First-principles data

According to transition-state theory on rev-vdW-DF2//r2SCAN+rVV10, the reaction TaCl5 → TaCl4* + Cl* at a full inhibitor layer of butanethiol (bound by BuSH → C4H9S* + ½ H2; 5.9 per nm²) on clean Mo(110) surface (surface cell area 1.54 nm², p = 10 Pa) (remark: not checked against measurements; from a constrained structure, not a true saddle; its electronic state is in doubt; the final products' energy is unknown; the inhibitors move aside, over an unknown barrier; the top may be a constrained point on the way into the layer; with estimated vibrations) has a log10(net TOF / s⁻¹) at 250 °C, without competing reactions of -28.2, a log10(net TOF / s⁻¹) at 400 °C, without competing reactions of -22.1 and a log10(net TOF / s⁻¹) at 550 °C, without competing reactions of -18.2. At the LC-ωPBE-D3(BJ)/SMD//B3LYP-D4 level, the aqueous cleavage of the Si-O bond of Si(CH3)2-O in the ring Si(CH3)2O(SiH2O)2 (a cluster model of a low-k organosilicate) by OH⁻ (3 further explicit waters, etchant at 1 mol/L, associative path) (remark: this method missed its lab check) shows a largest free energy barrier at 25 °C measured from the reactants or any preceding minimum of 66.0 kJ/mol and a log10 of the Eyring rate constant per bond (s⁻¹) at 25 °C and 1 M etchant of 1.2. At the GGA-PBEsol level, Al3Sc (L12, Cu3Au structure type), Σ5 (210)[001] symmetric tilt GB, P on Sc site (one segregated atom for every 1.12 nm² of boundary) (remark: not checked against measurements; the solute relaxes over 1 Å off that site) shows an energy change on moving the solute from a substitutional site in bulk Al3Sc to the most stable segregation site of -1.34 eV. According to ωB97M-V//PBE0-D3(BJ), the gas-phase reaction Ru(CO)4(CNMe) → Ru(CO)3(CNMe) + CO (CNMe: methyl isocyanide) (remark: this method missed its lab check) has a bond dissociation energy at 298 K (as an enthalpy) of 126.5 kJ/mol, a free energy change ΔG for the reaction at 298 K, 1 bar of 78 kJ/mol, a free energy change ΔG for the reaction at 500 K, 1 bar of 44 kJ/mol and a free energy change ΔG for the reaction at 700 K, 1 bar of 10 kJ/mol. According to transition-state theory on optB88-vdW//r2SCAN+rVV10 (no better than guessing on published processes), the initial uptake of HfI4 after the inhibitor 3-hexyne (100 Pa; a full layer wherever it stays) on bare Cu(111) surface relative to amorphous SiO2 with 4.1 OH nm⁻² (gas-phase precursor at a pressure of 10 Pa) (remark: r2SCAN+rVV10 missed its lab check on sticking probabilities; first steps on ideal surfaces, not a film's selectivity; one patch of a glass that a learned potential made; the reference surface relaxed to a lower form; the slab has a lower form; this approach missed its lab check on selectivity; uptake on Cu(111) is rough) has a log10 of the Cu(111)/SiO2 uptake rate ratio at 150 °C of 0.0, a log10 of the Cu(111)/SiO2 uptake rate ratio at 250 °C of 0.0 and a log10 of the Cu(111)/SiO2 uptake rate ratio at 350 °C of -0.8. According to B2GP-PLYP-D3(BJ)//ωB97X-D3(BJ), the ionizing collision of an electron with a free CoF(NH2) molecule producing Co(NH2) + F⁺ + 2e (remark: not checked against measurements) has a thermochemical threshold Eth(0 K) of 23.01 eV. According to HSE06 on r2SCAN geometries, F-43m SiGe containing 7.3×10²⁰ cm⁻³ of Sb_Ge defects (3.12% of Ge sites) (ordered alloy supercell, periodic charge-neutral doping, pristine r2SCAN lattice constants, SOC not included) (remark: not checked against measurements) has an EF − EC of 0.237 eV. At the harmonic transition-state theory on optB88-vdW//rev-vdW-DF2 level, the reaction Ru(EtCp)2* → Ru(EtCp)* + (EtCp)* on Ru(0001) precovered with 7.5 O per nm² (1.59 nm² cell) (remark: the same calculation in rev-vdW-DF2 missed its lab check on clean surfaces' barriers; DFT didn't follow the whole path; may be too fast, as any rise to the separated fragments isn't counted) shows a lg(k_fwd/s⁻¹) at 200 °C of -3.7, a lg(k_fwd/s⁻¹) at 300 °C of -0.7, a lg(k_fwd/s⁻¹) at 400 °C of 1.3 and a log10 of the reactive uptake coefficient at 300 °C, excluding site blocking by the layer of -6.6. According to HSE06 on r2SCAN geometries, an O atom (bonded to 1 In, 1 Ga and 1 Zn; 3.70 Å from the defect) at an O vacancy holding two H (charge +2; as one H on metal and a hydroxyl; the missing O was bonded to 3 Zn; nearest metals Zn at 1.8 Å, Zn at 2.2 Å, Zn at 2.5 Å, Zn at 3.2 Å and In at 3.7 Å) in amorphous InGaZnO4 generated with a cooling rate of 270 K/ps (remark: such values missed their lab check; a learned potential made the glass) has a C_Q(¹⁷O) of 5.20 MHz. At the transition-state theory on HSE06-D3(BJ)//r2SCAN+rVV10 level, RuO4 adsorbed on a full inhibitor layer of HCOOH (bound by HCOOH + OH* → CHO2* + H2O; 1.4 per nm²) on methyl-functionalized amorphous SiO2 (model of SiOCH) with 2.8 Si-CH3/nm² and 1.4 OH/nm² (slab cell with a surface area of 1.45 nm²) (remark: not checked against measurements; one patch of a glass that a learned potential made; the slab may have a lower form; with estimated vibrations) shows an Arrhenius activation energy Ea,des for desorption of the intact molecule, T = 250 °C of 0.49 eV, a log10 k_des (k_des in s⁻¹) for desorption of the intact molecule at 150 °C of 9.6, a log10 k_des (k_des in s⁻¹) for desorption of the intact molecule at 250 °C of 10.7 and a log10 k_des (k_des in s⁻¹) for desorption of the intact molecule at 350 °C of 11.4. According to PBE0-D3(BJ) on r2SCAN+rVV10 geometries, the reaction Si-O + H2 → Si-H + H-O of one molecule with one Si-O bond in low-k organosilicate glass (SiCOH) with a 1:3 CH3:Si ratio (Si30C10O55H30 supercell) (single typical site: bond length 1.61 Å, Si under attack with 4 O neighbors, departing O with 2 Si neighbors and a bond angle of 132°) (remark: the glass is a bond-switching model) has a calculated band gap at Γ of the host cell before the molecule is added of 8.00 eV, a calculated HOMO–LUMO gap of the reactant-complex cell at Γ of 8.04 eV, a calculated zone-centre energy gap of the cell at the reaction's saddle point of 7.16 eV and a calculated product-state energy gap of the cell at the Gamma point of 8.00 eV. According to HSE, the Σ17 (223)[1-10] symmetric tilt grain boundary in diamond-cubic Si (remark: from thin grains and few k-points, so it can be tenths of an eV off; a lower structure may exist; may depend on the cell's size) has a calculated gap energy Eg of 1.34 eV, a position of the highest occupied level relative to the bulk valence band edge of -0.12 eV and a lowest unoccupied state energy referenced to the bulk conduction-band minimum of 0.08 eV.